Simulation summary

According to LAK on r2SCAN geometries, a Zn atom (neighbours O at 1.91, 1.94, 1.95 and 2.12 Å; H at 1.82 Å; nearest metal In at 3.22 Å; 1.82 Å from the defect) at interstitial H (charge 0; as H on metal; nearest metals Zn at 1.8 Å, Ga at 2.7 Å, Zn at 2.8 Å, Ga at 3.1 Å and Ga at 3.2 Å) in amorphous InGaZnO4 generated with a cooling rate of 3 K/ps (remark: a learned potential made the glass; this form is never the stable one in HSE06) has a s-channel spin population in the atom's projector augmented-wave sphere of -0.014 electrons, a p component of the local spin magnetization in the PAW sphere of 0.005 electrons and a spin-up minus spin-down d occupation in the atom's PAW sphere of 0.078 electrons. At the r2SCAN level, a Ga atom (neighbours O at 1.78, 1.86, 1.90 and 1.91 Å; nearest metal Ga at 2.76 Å; 4.15 Å from the defect) at an O vacancy (charge +1; the missing O was bonded to 1 Ga and 3 Zn; nearest metals Zn at 1.9 Å, Zn at 1.9 Å, Ga at 2.0 Å, Zn at 2.1 Å and Zn at 3.7 Å) in amorphous Ga-Zn oxide (Ga:Zn = 1:1) (remark: a learned potential made the glass; this form is never the stable one in HSE06) shows a s-channel spin population in the atom's projector augmented-wave sphere of 0.007 electrons, a p component of the local spin magnetization in the PAW sphere of 0.007 electrons and a spin-up minus spin-down d occupation in the atom's PAW sphere of 0.001 electrons.